[CCSD(T)//ωB97X-D3(BJ)] Lu(OH) → Lu + OH (gas phase) (remark: not checked against measurements; an atom's spin-orbit lowering may be too small): bond dissociation energy at 0 K = 6.06 eV
[transition-state theory on rev-vdW-DF2//r2SCAN+rVV10] non-crystalline Si₃N₄ with 4.3 surface NH₂ and 4.3 surface NH per square nanometer, reaction N-H* + HfI4 → N-HfI3* + HI at a full inhibitor layer of acetic acid (bound by AcOH + NH2* → C2H3O2* + NH3; 4.3 per nm²), less one molecule per cell,, 1.16 nm² cell, gas at 10 Pa (remark: not checked against measurements; its edge-sharing tetrahedra may be unusually reactive; one patch of a glass that a learned potential made; the slab has a lower form; with estimated vibrations): Arrhenius activation energy for reaction from the adsorbed state (250 °C) = 1.60 eV, decadic logarithm of the rate coefficient in s⁻¹ for reaction out of the adsorbed state at 250 °C = -2.3, log10 of the reactive sticking coefficient at 250 °C = -6.7
[binary-encounter-Bethe (BEB) theory on Hartree-Fock orbitals with an ωB97M-V threshold] gaseous BF3(OMe2), name: (dimethyl ether)trifluoroboron (remark: not checked against measurements): total ionization cross section at an incident electron energy of 200 eV = 9.42 Å², total ionization cross section at an incident electron energy of 500 eV = 6.05 Å², total ionization cross section at an incident electron energy of 1000 eV = 3.81 Å²
[HSE06 ΔSCF] Si3N4 on the polar faces of Al0.25Ga0.75N, N atom (bonded to 2 Al at 1.84 to 1.90 Å and 2 Ga at 1.95 to 2.00 Å; 1.8 Å from the defect's centre; 1.3 Å into the Al0.25Ga0.75N from the interface at the metal face (0001) of Al0.25Ga0.75N) at an Al dangling bond (backed by three N) (charge +1; 1.2 Å into the Al0.25Ga0.75N from the interface at the metal face (0001) of Al0.25Ga0.75N) in a stack (remark: atoms' shifts narrowly missed their lab check; one small model of the interface): N 1s chemical shift relative to the same atom in the absence of the defect = 0.71 eV
[r2SCAN ΔSCF on r2SCAN+rVV10 geometries] bare Mo(110), C atom (bonded to 2 H and 2 C; C-C 1.52 Å) of intact adsorbed BuNH2, coverage 0.89 per nm² (remark: not checked against measurements): initial-state part of the C 1s shift (relative to C bonded to 2 H and 2 C in gaseous BuNH2, 1.52 and 1.52 Å from its heavy neighbours, after adding the adsorbate-free surface's work function) = 1.18 eV
[r2SCAN+rVV10] wurtzite CoO(0001) with 5.7 bridging OH per nm² (a model of cobalt's native oxide), tricarbonyl(trimethylenemethane)ruthenium adsorbed on a full inhibitor layer of acetylacetone (enol) (bound by Hacac + OH* → C5H7O2* + H2O; 2.8 per nm²), 1.40 nm² cell: interatomic distance of the closest molecule–surface hydrogen–hydrogen pair = 2.15 Å, z-position of the precursor Ru relative to the top heavy atom of the undisturbed layer = 2.1 Å, net Bader charge of the adsorbed molecule = -0.02 e
[HSE06] Si-doped polar orthorhombic ZrO₂ (Pca2₁) with Si on 6.25% of cation sites, stress-free, one quasi-random Zr30Si2O64 cell, single domain, axis 1 the long one and 3 along the polarization as counted from fluorite (remark: not checked against measurements; the polar phase is strongly distorted): C11 = 251 GPa, C22 = 361 GPa, C33 = 367 GPa, C23 = 119 GPa, C13 = 64 GPa, C12 = 94 GPa
[LDA] a 4-layer stack of BN in Ab Bc Ab Ba stacking, sites lettered from the bottom, anions in capitals (remark: not checked against measurements): E_VBM − E_vac (top side) = -6.134 eV, E_CBM w.r.t. the vacuum above the top surface = -1.953 eV
[harmonic transition-state theory on rev-vdW-DF2] reaction Ti(N(CH3)2)4* → Ti(N(CH3)2)3* + N(CH3)2* on Si-terminated C54-TiSi2(111) (remark: this method missed its lab check on barriers): log10 of the forward rate coefficient in s⁻¹ at 200 °C = 9.8, log10 of the forward rate coefficient in s⁻¹ at 300 °C = 10.4, log10 of the forward rate coefficient in s⁻¹ at 400 °C = 10.8, log10 of the reverse rate constant in s⁻¹ at 300 °C, per site at unit coverages = 6.8, log10 of the reactive sticking coefficient at 300 °C = 0.0
[HSE06] an O vacancy near the interface of GeO2 on Ge(001), 0.1 Å into the amorphous GeO2 from interface 2, at a site bonded to 2 Ge (remark: one site in one model; a metastable level; this method missed its lab check): (-1/-2) charge transition level above the Ge VBM = 0.63 eV, Ec − E(-1/-2), Ge = 0.03 eV, defect level (-1/-2) above EV of a-GeO₂ = 3.80 eV, depth of the (-1/-2) defect level below the conduction band edge of amorphous GeO₂ = 1.38 eV
[HSE06] SiO₂ on (11̄00)-oriented SiC (4H polytype), C atom (bonded to 1 O at 1.53 Å and 3 Si at 1.89 to 1.92 Å; 2.2 Å from the defect's centre; 1.1 Å into the 4H-SiC from the interface) at interstitial H (charge +1; 0.5 Å into the amorphous SiO2 from the interface) in a stack (remark: one small model of the interface): ground-state IAO charge of C = -0.60 e
[a mean-field microkinetic model on rev-vdW-DF2 (worse than guessing on published processes)] thermal-mode ALD of MoSi₂, step 1 MoO₂Cl₂, step 2 Si₂Cl₆, step 3 H₂, on the Si-terminated tetragonal MoSi₂(112) growth surface, doses: 10 Pa for 2 s then 100 Pa for 10 s then 100 Pa for 10 s, with 5 s purges (remark: this model missed its lab check; some by-products' volatility is assumed; saturation is unsure, as dense layers rebuild the surface; etching, with solid SiO2 favoured; that may be false, as this functional puts deposition too far uphill; the cycles swing, perhaps falsely, and their mean is taken; etching may be this functional's error): net GPC (Mo, 400 °C) = -0.47 atoms/nm², net GPC (Si, 400 °C) = -0.94 atoms/nm²
[rev-vdW-DF2] BBB adsorbed on Si-terminated CoSi2(111) (remark: a pose that displaces a surface atom is lower): net Bader charge of the adsorbate = -1.59 e, change in work function due to adsorption of one adsorbate per 1.12 nm² = 0.02 eV, highest adsorbate normal-mode frequency (harmonic approximation) = 1203 cm^-1
[HSE06] 4H-silicon carbide, titanium interstitial, 4H polytype, charge +3, spin 1/2, about Cs symmetry, nucleus: C with 4 Si at 1.84 to 1.89 Å, 3.92 Å from the atom with the most spin: smallest-magnitude principal value of the ¹³C hyperfine tensor = 9.54 MHz, principal ¹³C hyperfine coupling constant of intermediate magnitude = 9.59 MHz, ¹³C hyperfine tensor eigenvalue with the largest absolute value = 13.4 MHz, core-polarization contribution to the ¹³C isotropic hyperfine coupling constant = -0.92 MHz
[HISS] interstitial O in a non-crystalline In-Ga-Zn mixed oxide (In:Ga:Zn = 10:1:1 by moles of metal), at a site where it rests at charge 0 as a peroxide ion, with O bonded to In at 2.09 Å, In at 2.24 Å, and O bonded to Zn at 2.06 Å, In at 2.14 Å, Fermi level at the conduction band minimum, against ½O2 (remark: a learned potential made the glass; not checked against measurements, and a related check on crystals missed; a single hole may be bound too weakly; one site in one model; a lower form of another sort isn't counted): E_f (q = -1) = 0.14 eV
[LDA] polar orthorhombic ZrO₂ (space group 29) with cation-site Be at 3.12% and compensating O vacancies on 1.56% of the O sublattice, stress-free, one quasi-random Zr31BeO63 cell (remark: not checked against measurements): average high-frequency dielectric constant ε∞ = 5.40
[transition-state theory on HSE06-D3(BJ)//r2SCAN+rVV10] a-HfO₂ (6.7 OH/nm²), dichlorobis(cyclopentadienyl)hafnium adsorbed on a full inhibitor layer of butanethiol (bound by BuSH + OH* → C4H9S* + H2O; 3.3 per nm²), less one molecule per cell,, 1.19 nm² cell (remark: not checked against measurements; one patch of a glass that a learned potential made; with estimated vibrations): activation energy for molecular desorption from the Arrhenius equation at 250 °C = 0.82 eV, log10[k_des,mol (s⁻¹)] at 150 °C = 7.9, log10[k_des,mol (s⁻¹)] at 250 °C = 9.8, log10[k_des,mol (s⁻¹)] at 350 °C = 11.0
[rev-vdW-DF2//r2SCAN+rVV10] Hf(NEtMe)4 adsorbed on a free monolayer of MoS2, with one top S in 16 missing, coverage 0.72 per nm², intact (remark: not checked against measurements; the gap nearly closes, so it's sensitive to the cell and method): Ead (negative values indicate attraction to the surface) = -0.96 eV
[r2SCAN ΔSCF on r2SCAN+rVV10 geometries] hydroxylated α-cristobalite SiO₂(101) (single silanols, 4.9 OH/nm²), C atom (in a molecule with no bond to the surface; bonded to 2 H and 2 C; C-C 1.53 Å) of intact adsorbed BuPO3H2, coverage 0.61 per nm² (remark: its lab check passed, but had no case like this): C 1s XPS binding energy referred to the vacuum level of the surface before adsorption and calibrated to a single measured peak = 290.67 eV
[ωB97M-V/SMD//B3LYP-D4] aqueous cleavage of the Si-P bond of SiH2(OH)-PH2 (a cluster model of phosphorus-doped silicon) by OH⁻, 3 further explicit waters, etchant at 1 mol/L, associative path (remark: this method missed its lab check): Gibbs energy change ΔG for forming the prereaction complex from the separated reactants at 25 °C = -12.4 kJ/mol, free energy of the Si–O bond-forming transition state TS1 relative to the isolated reactants at 25 °C = 44.2 kJ/mol, ΔG(INT1, adduct) at 25 °C relative to separated reactants = 1.4 kJ/mol, Gibbs free energy of TS2 (Si–P bond cleavage) relative to the separated reactants at 25 °C = 3.8 kJ/mol, ΔG(IM2) relative to isolated reactants (bond cleaved, new group on central atom, T = 25 °C) = -26.6 kJ/mol, G(TS3, H transfer) − G(isolated reactants) at 25 °C = -17.1 kJ/mol
[r2SCAN+rVV10//rev-vdW-DF2] C2 adsorbed on the Al-terminated RuAl(100) surface (remark: the same calculation in rev-vdW-DF2 missed its lab check): E_form using CH₄ gas and H₂ gas as references = 4.26 eV
[r2SCAN+rVV10] w-GaN:Y with Y at 8.33% of cation sites, (0001) film at -2% biaxial strain, one quasi-random Ga44Y4N48 cell, single domain (remark: this method missed its lab check): d33,f along the film normal = 2.11 pm/V
[r2SCAN+rVV10//rev-vdW-DF2] the reaction CNH* → NH* + C* on N/Ti-terminated TiN(100) (remark: the same calculation in rev-vdW-DF2 missed its lab check): ETS − EIS, with the adsorbed reactant as initial state = 1.51 eV
[a collision-limit estimate on CCSD(T)//PBE0-D3(BJ)] gas-phase reaction Se(SiH3)Cl → SeCl + SiH3 (remark: not checked against measurements): upper-bound log10 k(p→∞) at 200 °C, with k in s⁻¹ = -15.2, upper-bound log10 k(p→∞) at 300 °C, with k in s⁻¹ = -9.6, upper-bound log10 k(p→∞) at 400 °C, with k in s⁻¹ = -5.6